When the aqueous conversion of [La(C4H5O6)(H2O)7]²⁺ (square antiprismatic, singlet, ligand bound by 1 carboxyl O, protonated at alcohol O ×2 and carboxyl O) to [La(C4H5O6)(H2O)5]²⁺ (square antiprismatic, singlet, ligand bound by 2 alcohol OH and 1 carboxyl O, protonated at carboxyl O and coordinated alcohol O ×2) (balanced by liquid water; ligand, in any protonation state: L-tartrate) is calculated with ωB97M-V/SMD//B3LYP-D4 with no outer waters (remark: not checked against measurements), the standard Gibbs energy change at 25 °C is -3.5 kJ/mol.
We ran r2SCAN on the recoil ejection of GeF from the surface of initially bare Ge(100), with buckled dimers (p(2×2)), then modified (added F: 3.1 per nm²) (kick along the outward normal to the group GeF as a whole, which has 3 Ge-Ge bonds to the surface and whose Ge lies 1.67 Å below the highest atom, 1.28 nm² cell at 0 K) (remark: Bader's method divides the host's own bonds unreliably) and found that its Bader charge of the kicked Ge (before the kick) is 0.63 e and its mean Bader charge of the Ge bonded to it (before the kick) is 0.16 e.
When an isolated slab of 6 cation layers cleaved from bulk rutile GeO2 (P42/mnm) along the (110) plane (unpassivated slab, 2×1 in-plane supercell, 1 Si in place of Ge per 36 Å², dopants in the second cation plane) is calculated with r²SCAN+rVV10 (remark: this method missed its lab check), the segregation energy from the film's middle (negative if favorable) is -0.054 eV per Si.
We ran r²SCAN-D4//ωB97X-D3(BJ) on the gas-phase oxygen transfer Rh(C2H4)2(acac) + N2O → RhO(C2H4)2(acac) + N2 (acac: acetylacetonate) (remark: the same calculation in ωB97M-V missed its lab check on transition metals' reaction enthalpies) and found that its reaction enthalpy at 298 K is -35.5 kJ/mol.